{"formula": "sodium gallate", "sg": "R-3m", "xc": "a calculation of effective masses (r2SCAN on HSE06's structure, without spin-orbit coupling)", "effective hole mass m_h* along the direction of smallest mass [mₑ]": 1.08, "m_h* along the heaviest direction [mₑ]": 32.5, "splitting between the top two valence bands at the VBM [eV]": 0.49, "closest approach in energy of the next band to the lowest conduction band in the vicinity of the CBM [eV]": 3.78, "minimum VB1–VB2 splitting over states near the VBM [eV]": 0.08}
{"formula": "InRbO2", "sg": "R-3m", "xc": "a calculation of effective masses (r2SCAN on HSE06's structure, without spin-orbit coupling)", "effective hole mass m_h* along the direction of smallest mass [mₑ]": 2.18, "m_h* along the heaviest direction [mₑ]": 3.28, "splitting between the top two valence bands at the VBM [eV]": 0.06, "closest approach in energy of the next band to the lowest conduction band in the vicinity of the CBM [eV]": 2.83, "minimum VB1–VB2 splitting over states near the VBM [eV]": 0.01}
{"formula": "sodium indate", "sg": "R-3m", "xc": "a calculation of effective masses (r2SCAN on HSE06's structure, without spin-orbit coupling)", "effective hole mass m_h* along the direction of smallest mass [mₑ]": 2.10, "m_h* along the heaviest direction [mₑ]": 14.82, "splitting between the top two valence bands at the VBM [eV]": 0.00, "closest approach in energy of the next band to the lowest conduction band in the vicinity of the CBM [eV]": 3.90, "minimum VB1–VB2 splitting over states near the VBM [eV]": 0.00}
{"formula": "LuRbO2", "sg": "R-3m", "xc": "a calculation of effective masses (r2SCAN on HSE06's structure, without spin-orbit coupling)", "effective hole mass m_h* along the direction of smallest mass [mₑ]": 1.35, "m_h* along the heaviest direction [mₑ]": 10.26, "splitting between the top two valence bands at the VBM [eV]": 0.00, "closest approach in energy of the next band to the lowest conduction band in the vicinity of the CBM [eV]": 2.61, "minimum VB1–VB2 splitting over states near the VBM [eV]": 0.00}